Computed values

1. clean (111) surface of iridium, surface Ir atom (bonded to H and 9 Ir; level with the adsorbate-free surface's top heavy atom; one of 2 alike) beside reacted dicobalt hexacarbonyl tert-butylacetylene (split into C10H9Co2O4 (on Ir), 2 × CO (on Ir) and H (on Ir)), adsorbate coverage of 0.63 per nm²: RPBE ΔSCF on r2SCAN+rVV10 geometries (remark: its lab check passed, but had no case like this; other products may be lower) Ir 4f7/2 core-level binding energy relative to E_F (calibrated against one experimental peak) 60.34 eV, Ir 4f7/2 relative binding energy (substrate line set to zero) -0.47 eV